DFT results

The initial uptake of (benzene)(1,3-cyclohexadiene)ruthenium with no inhibitor on pristine Ru(0001) vs. AlN(0001) (top Al layer capped with 75% NH2 and 25% NH3) (precursor at 10 Pa) was studied in transition-state theory on optB88-vdW//r2SCAN+rVV10 (no better than guessing on published processes) (remark: r2SCAN+rVV10 missed its lab check on sticking probabilities; first steps on ideal surfaces, not a film's selectivity; the limits are for a further step that takes 1 s or no time; this approach missed its lab check on selectivity; uptake on AlN may be too low; uptake on Ru(0001) may be too high), where its lower limit of log10 of the uptake rate on Ru(0001) over that on AlN (150 °C) equals 24.2 and its upper limit of log10 of the uptake rate on Ru(0001) over that on AlN (150 °C) equals 26.0.